Simulation summary

Calculations on an ultrathin sheet of PbSe with DFT-PBE yield an ionization energy of 4.5 eV.